Formula  Symmetry  Method  Result
cobalt indium silicide Co₂In₂Si₃  P3m1  DFT (r2SCAN)  density 6.34 g/cm³; energy above competing phases 53 meV/atom; cohesive energy 4.29 eV/atom; states at Fermi level 0.26 per eV per atom
Li₁₃Mn₄(PO₄)₃P₄  I4̄2m  hybrid DFT (HSE06)  largest atomic moment 4.20 μB; lead of parallel spins over the best other order -347 meV per magnetic atom
BeAl₂GeN₄  Pc  DFT (r2SCAN)  volume 9.8 Å³/atom
AlO(NO₃)  P6₃/m  hybrid DFT (HSE06)  calculated least direct gap 5.40 eV
Mn3AlSi2  P4mm  DFT (r2SCAN)  density 4.97 g/cm³; cohesive energy 4.01 eV/atom; states at Fermi level 0.576 per eV per atom
AgGe4As3  P-43m  DFT (r2SCAN)  volume 24.8 Å³/atom
Ru2CuSn  Pbcm  DFT (r2SCAN)  volume 14.9 Å³/atom
In₂SiO₅  Pbcm  DFT (r2SCAN)  density 4.84 g/cm³; cohesive energy 5.17 eV/atom
calcium vanadium oxide Ca₄VO₅  R3̄m  hybrid DFT (HSE06)  calculated least direct gap 2.91 eV
zirconium ruthenium phosphide ZrRuP₂  Pnma  PET-MAD, harmonic, on a structure that the potential relaxed and DFT didn't  lowest optical phonon at Γ (negative if imaginary) by a learned potential 98 cm⁻¹; highest phonon at Γ without the LO shift by a learned potential 449 cm⁻¹; lowest phonon among the waves that double the cell (negative if imaginary) by a learned potential 58 cm⁻¹; most imaginary phonon (negative, or 0 if there is none) by a learned potential 0 cm⁻¹; top of the phonon spectrum by a learned potential 449 cm⁻¹; mean phonon frequency by a learned potential 260 cm⁻¹
Nb₃CrMn₂AlSi₂  Amm2  DFT (r2SCAN)  density 6.41 g/cm³; energy above competing phases 89 meV/atom; cohesive energy 5.10 eV/atom; states at Fermi level 0.38 per eV per atom
La-Fe-Ru compound La₆FeRu  P2₁/m  DFT (r2SCAN)  magnetic moment 0.00 μB/atom
K₃Ta₂TcO₈F  Cmmm  DFT (r2SCAN)  volume 12.7 Å³/atom
β-FeMoO₄  -  r²SCAN+U  volume 13.8 Å³/atom
NaBO₂  I4̄2d  DFT (r2SCAN)  magnetic moment 0.00 μB/atom
Tl3FeI5  Pma2  r²SCAN+U+rVV10  formation energy -0.58 eV/atom